Computed values

formula  symmetry  system  method  remark  result
isolated Au atom on defective free-standing ML 1H-MoS2 (one V_S, upper S sublayer)  -  -  rev-vdW-DF2 on r2SCAN+rVV10 geometries  the same calculation in r2SCAN+rVV10 missed its lab check  binding energy at the most stable site, relative to the free atom (positive = bound) 2.87 eV; transition-state energy for penetration relative to the free atom 3.04 eV; energy change from an adatom on the pristine sheet to the most stable site -1.97 eV; energy at the top of the pass-through path measured from the adatom state on the pristine monolayer 3.94 eV
gaseous GaMe2(tBu)⁺  -  doublet, cation of: (tert-butyl)dimethylgallium  ωB97X-D3(BJ)  -  shortest Ga–C bond length (central atom to ligand) 1.929 Å; maximum centre-to-ligand Ga–C distance 2.306 Å; smallest angle between two Ga–C bonds at the same Ga atom 106 degrees; largest C–Ga–C bond angle 148 degrees
alpha-Al2O3  R-3c  Sb on Al's site  r²SCAN  -  nearest-neighbour distance dNN of Sb (neighbour: O), charge -4 2.10 Å; off-center displacement of Sb (charge state -4) 0.93 Å
ionizing collision of an electron with a free MoFCl molecule producing MoF + Cl⁺ + 2e  -  -  CCSD(T)//ωB97X-D3(BJ)  not checked against measurements  thermochemical reaction threshold ΔE(0 K) 16.95 eV
melt-quenched amorphous InGaZnO4 (quench rate 270 K/ps)  -  O atom (bonded to 2 In and 1 Ga; 3.46 Å from the defect) at an O vacancy holding one H (charge -1; as H on metal; the missing O was bonded to 1 In and 3 Zn; nearest metals In at 1.6 Å, In at 1.8 Å, Zn at 2.0 Å, Zn at 3.6 Å and In at 3.9 Å)  LAK on r2SCAN geometries  such values missed their lab check; a learned potential made the glass; metals trap two of the electrons, and in HSE06 such forms are almost never as stable as charge +1; includes a lasting rearrangement of the glass  ¹⁷O quadrupole coupling constant (C_Q) 4.27 MHz
cobalt interstitial in amorphous SiOCN with 11% hydrogen  -  mean over cells' lowest sites  PBEsol on r2SCAN geometries  not checked against measurements; the glass is a bond-switching model; this method may prefer other sites  (1+/2+) defect level above the top of the valence band 0.30 eV; (0/1+) defect level above the top of the valence band 1.07 eV; acceptor ionization energy (1-/0) 3.10 eV
Si  Fd-3m, No. 227  Ni interstitial at the Lomer dislocation, Burgers vector 1/2⟨110⟩, line along ⟨110⟩, glide plane (001), core structure: 5/7 ring, one defect per 15.4 Å of line  r²SCAN  this method missed its lab check; the crystal between the cell's cores is strongly sheared  binding energy to the dislocation (positive = attractive) at a Fermi level 0.21 eV above the VBM 0.41 eV; binding energy to the dislocation (positive = attractive) at a Fermi level 0.54 eV above the VBM 0.41 eV
OH- and NH-terminated β-Si3N4(0001) (6.0 OH/nm², 6.0 NH/nm²)  -  reaction [C4H12NSi]* + Ru(tmm)(CO)3 → [C4H12NSi]Ru(tmm)(CO)2* + CO (Ru(tmm)(CO)3 = tricarbonyl(trimethylenemethane)ruthenium) at a full inhibitor layer of bis(dimethylamino)dimethylsilane (bound by SiMe2(NMe2)2 + H* → SiC4H12N* + C2H7N; 2.0 per nm²), less one molecule per cell,, 1.50 nm² cell  HSE06-D3(BJ)//r2SCAN+rVV10  not checked against measurements; an unconfirmed saddle; the slab has a lower form  apparent barrier (transition state vs. separated reactants) 1.72 eV; ΔE‡ (from the adsorbed state) 2.52 eV
lithium- and aluminum-codoped wurtzite ZnO, with 16.7% and 16.7% of cation sites occupied, respectively  -  stress-free, one quasi-random Zn32Li8Al8O48 cell  r2SCAN+rVV10  not checked against measurements  ε⊥(0) relative to c at fixed strain 8.42; static dielectric constant parallel to c at constant strain, ε∥^S 9.16
gas-phase dissociation BH2(OEt)⁺ → BH(OEt)⁺ + H  -  -  ωB97M-V//ωB97X-D3(BJ)  not checked against measurements  ΔE_diss(0 K) 0.39 eV
gas-phase electron-impact dissociative ionization NSi2H6 + e⁻ → SiH3⁺ + SiH3N + 2e⁻  -  parent molecule: disilylaminyl radical  PBE0-D3(BJ)//ωB97X-D3(BJ)  not checked against measurements  thermochemical reaction threshold ΔE(0 K) 12.16 eV
3C-SiC (F-43m) with Al on 1.56% of the C sites (7.6×10²⁰ cm⁻³)  -  periodic array of neutral dopants, at the undoped r2SCAN lattice, no spin-orbit coupling  TASK on r2SCAN geometries  not checked against measurements  energy shift of the lowest minority-spin split CBM level relative to the undoped host -0.056 eV; spectral weight of the lowest level of the split conduction band edge (minority spin) 31 %; doping-induced energy shift of the second-lowest CBM sublevel, minority spin 0.047 eV; host CBM character of the second-lowest CBM-derived minority-spin level 66 %